Computed values

Fe2Cl13 (No. 2) / r²SCAN+U+rVV10 / net spin moment: 0.00 μB per atom
In4As3Se (I-42m) / r²SCAN+rVV10 / density of electronic states at εF: 0.27 per eV per atom
Ag2ZrTeO6 (R-3) / r²SCAN / ΔE(VB1–VB2): 0.06 eV
MgNi5As2 (No. 71) / r²SCAN / worst-axis ρ0λ: 23.5 ×10⁻¹⁶ Ω m²
Rb3PuF6 (No. 5) / r²SCAN / μ_Pu: 4.36 μ_B
C13H14N2O (No. 2) / r²SCAN+rVV10 / Vzz(O): -13.9 ×10²¹ V/m² / O quadrupolar asymmetry parameter ηQ: 0.23 / modulus of the oxygen nuclear quadrupole coupling e²Qq/h: 8.62 MHz / highest O NQR frequency: 2.56 MHz
C9H19O4PSi (P21) / r²SCAN+rVV10 / Bader volume averaged over H sites: 6.6 Å^3 / Bader volume averaged over Si sites: 4.4 Å^3 / Bader volume averaged over C sites: 12.3 Å^3 / Bader volume averaged over P sites: 3.8 Å^3 / Bader volume averaged over O sites: 16.3 Å^3
Sc4NbCo5 (No. 123) / r²SCAN / Sc 3d partial density of states at the Fermi level per eV per Sc atom: 0.32 / Nb 4d partial density of states at the Fermi level per eV per Nb atom: 0.97 / Co 3d partial density of states at the Fermi level per eV per Co atom: 0.21